First-principles data

Calculations on the reaction H* + H* → H2(g) (recombinative desorption) at the two atoms of the upper terrace's last dimer (Si-H and Ge-H) on H-covered Si(001)-2×1 with rebonded SB steps (4.73 nm² cell) with transition-state theory on HSE06-D3(BJ)//r2SCAN+rVV10 with a CCSD(T) cluster correction (remark: r2SCAN+rVV10 missed its lab check on barriers) yield a log10 of the rate constant of crossing the barrier in s⁻¹ (400 °C) of -4.1, a log10 of the rate constant of crossing the barrier in s⁻¹ (600 °C) of -0.1, a log10 of the rate constant of crossing the barrier in s⁻¹ (800 °C) of 2.5 and a log10 of the rate constant of crossing the barrier in s⁻¹ (1000 °C) of 4.2.